Simulation summary

[rVV10] Hf1 S6 V1 Zr1 [#149]: mean density of states in a window of roughly ±0.2 eV centred on EF = 0.537 states/eV per atom, degree of spin polarisation around EF = 97.00 %, VRH shear modulus G = 23.85 GPa, E_VRH = 59.83 GPa, C11 = 127.0 GPa, C12 = 28.03 GPa
[HSE12s] Ni1 Si1 Zr1 [#186], (112̄0) face, film 6.0 angstroms in thickness (remark: doubtful: the cells may differ in a second way, such as a distortion that only some of them made, so their differences needn't come from the stated change): mean density of states in a window of roughly ±0.2 eV centred on EF = 0.503 states/eV per atom